low-density a-InGaZnO4 model with ρ = 5.24 g·cm⁻³, Zn atom (bonded to 4 O at 1.86 to 2.17 Å), defect-free quenched configuration #2 by r²SCAN with semicore states (remark: such values missed their lab check; a learned potential made the glass) -> ⁶⁷Zn C_Q -39.3 MHz